Simulation summary

formula & symmetry & system & functional & result \\
\hline
Zr$_{3}$Co$_{2}$In$_{3}$ & P$\bar{6}$2m & - & r²SCAN & density of states within about 0.2 eV of the Fermi level 0.481 states/eV per atom \\
Ag2BeSnTe4 & I-42m, tetragonal & - & PBEsol & density of states within about 0.2 eV of the Fermi level 0.198 states/eV per atom \\
TiZrMo$_{2}$Si$_{2}$ & I4mm & - & PBEsol & density of states within about 0.2 eV of the Fermi level 0.594 states/eV per atom; elastic constant C11 189.5 GPa; elastic constant C12 200.7 GPa; elastic constant C13 125.7 GPa; elastic constant C33 332.4 GPa; elastic constant C44 72.45 GPa \\
A15 Mo$_{3}$Ir & - & uniaxially strained by -1% along [111] & HSE12 & density of states within about 0.2 eV of the Fermi level 0.693 states/eV per atom; energy relative to the unstrained cell 1.341 meV/atom; uniaxial stress, positive in tension -2.743 GPa \\
W$_{2}$CSe$_{2}$ & R$\bar{3}$m & - & rev-vdW-DF2 & density of states within about 0.2 eV of the Fermi level 0.421 states/eV per atom \\
ZrSe3 & P21/m & -3% biaxial strain in the (001) plane & GFN1-xTB (tight binding) & density of states within about 0.2 eV of the Fermi level 0.147 states/eV per atom; energy relative to the unstrained cell 13.24 meV/atom; mean in-plane stress, positive in tension -3.308 GPa \\
CoNi$_{2}$Si$_{6}$ & P$\bar{3}$m1 & - & TM & density of states within about 0.2 eV of the Fermi level 0.156 states/eV per atom \\
Hf$_{3}$TiC$_{2}$N$_{2}$ & P$\bar{6}$m2 & - & HSE06 & density of states within about 0.2 eV of the Fermi level 0.227 states/eV per atom \\